Formula; Symmetry; Case; Theory; Electron drift mobility in the PV cell [cm²/Vs]; μp in the cell [cm²/Vs]
Mg2Cd2Te3Se; Cm; light: lamp, lifetime: 1, gap: HSE06, bands: semilocal; AMSET (on r2SCAN's bands); 288.3; 64.4